DFT results

Compound, Space group, Method, Remark, Result
(150) Zn₅In₂Te₈ surface, C2, r2SCAN+rVV10, -, surface energy 0.50 J m-2
MgRuO₄, P2/c, DFT-r2SCAN, -, mass density 4.89 g cm⁻³; decomposition energy ΔE_d (compound minus competing phases) 43 meV per atom; E_coh per atom 4.83 eV/atom
La₃YO₆, R3̄, DFT-HSE06, -, atomic volume 17.4 Å³ per atom
Cd₃Zr₂O₇, Cmc2₁, DFT-r2SCAN, -, net magnetization 0.00 μ_B/atom
PS₂, P2₁, "strained cells' levels (r2SCAN, without spin-orbit coupling)", -, deformation potential constant E_1 for electrons 1.6 eV
(203̄) Ba₄UN₄ surface, C2/m, DFT-r2SCAN, -, surface energy 0.34 J m-2
ScRh6P4, P-6, r2SCAN+rVV10, -, intermediate principal plasma energy normalized to the largest 0.54; solar absorptance of a flat surface 49 %; visible light transmission (VLT) at 10 nm film thickness 21 %; negative of the ratio of the real to the imaginary part of the permittivity at 633 nm 0.00; reflectance (633 nm) 48 %; ΔR between polarizations at 633 nm 6 points
Pd5SnTe2, I4/mmm, DFT-r2SCAN, -, intermediate principal plasma energy normalized to the largest 1; solar absorptance of a flat surface 40 %; visible light transmission (VLT) at 10 nm film thickness 19 %; negative of the ratio of the real to the imaginary part of the permittivity at 633 nm 0.11; reflectance (633 nm) 61 %; ΔR between polarizations at 633 nm 5 points
Pb(C₃H₂O₂N₃)Br·H₂O, Pna2₁, r2SCAN with independent particles and HSE06's gap, -, Abbe number 27.3; polarization-dependent absorption edge shift 0.17 eV; ε_∞ (IPA) 3.24; maximum theoretical power conversion efficiency (PCE) of a solar absorber layer 500 nm thick 0.0 %; absorption coefficient at 589 nm 0.00 per μm
Hg₂TeS, R3m, r2SCAN+rVV10, -, bulk elastic modulus 47 GPa
BaMgO₂, P3₁21, r2SCAN0, without LO-TO splitting, top zone-centre optical mode 656 1/cm
HfPtAl, P-62m, DFT-r2SCAN, -, net magnetization 0.00 μ_B/atom